First-principles data

Q: What does DFT-LDA give for In3BiSb2S6 (space group Cm)?
A: The mixing energy relative to InBiS2 and InSbS2 in the R3m structure is -0.737 meV per atom.